First-principles data

| crystal | case | theory | remark | result |
|---|---|---|---|---|
| gaseous AsHBr2⁺ | doublet, cation of: dibromoarsine | ωB97X-D3(BJ) | - | harmonic vibrational wavenumber (mode 1 of 6, in increasing order) 107 cm-1; harmonic vibrational wavenumber (mode 2 of 6, in increasing order) 335 cm-1; harmonic vibrational wavenumber (mode 3 of 6, in increasing order) 384 cm-1; harmonic vibrational wavenumber (mode 4 of 6, in increasing order) 562 cm-1; harmonic vibrational wavenumber (mode 5 of 6, in increasing order) 724 cm-1; harmonic vibrational wavenumber (mode 6 of 6, in increasing order) 2258 cm-1 |
| unsupported (010) nanosheet comprising 6 cationic layers of orthorhombic Pca21-HfO2 | polar axis c, with 1 NH3 taken up on each face per 26 Å² cell | r²SCAN+rVV10 | not checked against measurements; sensitive to the arrangement of H; the k-mesh can miss a band edge | mean electron affinity χ of the two faces, referenced to the bulk conduction band minimum 0.78 eV |
| non-crystalline SiO2 carrying 4.1 OH per nm² of surface | N atom (in a molecule with no bond to the surface; bonded to 2 C and Si; accepting an H bond from O) of intact adsorbed SiMe3(NMe2), coverage 0.69 per nm² | PBEsol ΔSCF on r²SCAN+rVV10 geometries | not checked against measurements; one small patch, and a learned potential made the glass; the surface is metastable, as it has a lower form | XPS chemical shift of N 1s with respect to N bonded to 2 C and one Si in gaseous (dimethylamino)trimethylsilane 0.73 eV |
| reaction MoH2Cp2* → MoH2(Cp)* + (Cp)* on Mo(110) precovered with 11.4 H per nm² | 1.75 nm² cell | rev-vdW-DF2 | this method missed its lab check on clean surfaces' barriers; an adsorbed state may be short-lived | activation barrier relative to the adsorbed reactant 0.02 eV |
| bare Pd(111) | surface Pd atom (bonded to 9 Pd, and to Cl and Mo of the adsorbate; 0.1 Å above the adsorbate-free surface's top heavy atom) beside the adsorbed product of the step MoO2Cl2 → MoO2Cl* + Cl*, coverage 0.95 per nm² | PBEsol ΔSCF on r²SCAN+rVV10 geometries | its lab check passed, but had no case like this; the product may have lower forms | Fermi-referenced Pd 3d5/2 XPS binding energy calibrated to a single measured peak 335.21 eV; Pd 3d5/2 binding energy shift relative to the substrate peak 0.13 eV |
| threefold-coordinated Ge atom with one dangling bond and three Ge neighbours, near the interface between GeO2 and Ge(001) | 1.5 Å into the Ge from interface 2, total charge 0, reaction: Ge• + H2 → Ge-H + H | r2SCAN | one path at one site in one model; the released atom ends up bonded, not free; not checked against measurements | initial-state energy, E_IS, with the lone neutral dangling bond and H2 in the gas phase as the energy zero 0.30 eV; saddle-point energy relative to the neutral dangling bond and H2 at infinite separation 1.61 eV; reaction energy referenced to isolated reactants, with the products fully separated 1.84 eV |
| Ir(111)-(2×2) with 0.25 ML of O in fcc sites | surface Ir atom (bonded to 9 Ir, and to O of the adsorbate; 1.2 Å below the adsorbate-free surface's top heavy atom) beside intact adsorbed iPrOH, coverage 0.98 per nm² | r²SCAN+rVV10 | - | d_min(Ir–Ir) 2.70 angstrom; largest bond length d(Ir–Ir) 2.73 angstrom; d(Ir–O_ads) 2.18 angstrom |
| EtCOOH adsorbed on amorphous Si2N2O with 1.7 NH2, 3.4 OH and 3.4 NH per nm² | coverage 0.85 per nm², intact | r²SCAN+rVV10 | one small patch, and a learned potential made the glass; the surface is metastable, as it has a lower form | E_def,surf 0.22 eV; adsorbate contribution to the deformation energy 0.09 eV; interaction energy between the distorted adsorbate and distorted surface -1.30 eV; nonlocal correlation contribution to the adsorption energy (dispersion) -0.31 eV |